PtCu2 [Fm-3m]
functional: MACE-MPA-0 (machine-learned potential)
stiffness matrix element C11: 110.2 GPa
stiffness matrix element C12: 95.25 GPa
stiffness matrix element C44: -0.71 GPa